Simulation summary

1. elementary step CH₃NCH* + * → CH₃N* + CH* on Si-terminated CoSi₂(111): rev-vdW-DF2 (remark: this method missed its lab check) activation barrier from the adsorbed reactant 1.47 eV
2. IrAl (Pm-3m), free-standing 1.12 nm thick (111) film, 13-layer slab, Al-terminated on both sides: RPBE on rescaled r²SCAN geometries (remark: not checked against measurements) excess energy over the bulk crystal (0 K, surplus atoms referred to Al metal) 0.186 eV/atom, excess energy per nominal surface area (0 K, surplus atoms referred to Al metal) 1.21 J/m²
3. amorphous SiO2 with 4.1 OH per nm², reaction O-H* + HfI4 → O-HfI3* + HI at a full inhibitor layer of trimethoxy(propyl)silane (bound by Si(nPr)(OMe)3 + H* → SiC5H13O2* + CH4O; 2.8 per nm²), less one molecule per cell,, 1.45 nm² cell, gas at 10 Pa: transition-state theory on rev-vdW-DF2//r²SCAN+rVV10 (remark: not checked against measurements; one patch of a glass that a learned potential made; the slab has a lower form; with estimated vibrations) Arrhenius activation energy of the reaction from the adsorbed state (250 °C) 0.64 eV, log10 of the rate constant of the reaction from the adsorbed state in s⁻¹ (250 °C) 7.0, log10 of the reverse rate constant in s⁻¹ (250 °C) 8.9, log10 of the reaction probability per collision (250 °C) -0.4
4. Mo(110) (clean surface), MoO2Cl2 adsorbed, 1.12 nm² of surface per supercell: transition-state theory on rev-vdW-DF2//r²SCAN+rVV10 (remark: this method missed its lab check on desorption; a structure isn't fully relaxed; the adsorbed molecule has a nearly broken bond) Arrhenius activation energy of molecular desorption (250 °C) 4.46 eV, log10 of the rate constant of molecular desorption in s⁻¹ (150 °C) -35.2, log10 of the rate constant of molecular desorption in s⁻¹ (250 °C) -25.1, log10 of the rate constant of molecular desorption in s⁻¹ (350 °C) -18.2, log10 of the rate constant of molecular desorption in s⁻¹ (450 °C) -13.2
5. monoclinic hafnium oxide (P2₁/c), titanium dopant on a hafnium site (Ti_Hf): G0W0@r²SCAN + r²SCAN relaxation energies (remark: less sure for a partly filled d or f shell; the host's gap may be too narrow; not converged with the cell's size; not checked against measurements) transition level above valence band (0/-1) 3.89 eV
6. diamond cubic silicon, interstitial iron (Feᵢ), energetically preferred configuration in each charge state: DD-r²SCAN isotropic principal value of the elastic dipole (positive if it expands the crystal) (charge 0) 0.4 eV
7. Rh (Fm-3m), free-standing 0.88 nm thick (111) film, 4 atomic layers, 300 K, current along [10-1], by projection on atomic spheres: DFT (r2SCAN) (remark: its moments are unsure) share of the ballistic conductance (layer 1 from the top) 26.4 %, share of the ballistic conductance (layer 2 from the top) 23.6 %
8. Mo(PF₃)₅ adsorbed on the Si-terminated Mo₃Si(110) surface: optB88-vdW//rev-vdW-DF2 (remark: the same calculation in rev-vdW-DF2 missed its lab check; a ligand is bound by another atom than usual) formation energy (against Mo(s), HF(g), PH3(g) and H2(g)) -11.11 eV
9. the reaction Ir(acac)* + H* → Ir* + Hacac* on Ir(211), Hacac: acetylacetone (enol), acac: acetylacetonate: RPBE//rev-vdW-DF2 (remark: a much lower path may exist; DFT didn't follow the whole path) activation barrier from the separately adsorbed reactants 1.35 eV
10. a-In–Ga–Zn–O with cation ratio In:Ga:Zn = 2:1:2, O atom (bonded to 2 In, 1 Ga and 1 Zn; 3.11 Å from the defect) at an O vacancy (charge 0; the missing O was bonded to 3 In and 1 Ga; nearest metals Ga at 1.6 Å, In at 1.9 Å, In at 2.4 Å, In at 2.4 Å and Ga at 3.5 Å): DFT (r2SCAN) (remark: such values missed their lab check; a learned potential made the glass) quadrupole coupling C_Q of ¹⁷O -3.25 MHz, field-gradient asymmetry η 0.83
11. reaction Ti(N(CH3)2)Cp(NH)* → Ti(N(CH3)2)(Cp)* + NH* on N/Ti-terminated TiN(100): harmonic transition-state theory on r²SCAN+rVV10//rev-vdW-DF2 (remark: the same calculation in rev-vdW-DF2 missed its lab check on barriers) log10 of the forward rate constant in s⁻¹ (200 °C) -11.5, log10 of the forward rate constant in s⁻¹ (300 °C) -7.1, log10 of the forward rate constant in s⁻¹ (400 °C) -4.0, log10 of the backward rate constant in s⁻¹ (300 °C, per site at unit coverages) 8.7
12. polar orthorhombic (Pca21) Hf0.5Zr0.5O2 with Sr on 3.12% of the cation sites and compensating vacancies on 1.56% of the O sites, stress-free, one quasi-random Zr16Hf15SrO63 cell: r²SCAN+rVV10 effective coordination number of O 3.4, mean bond length of O 2.137 Å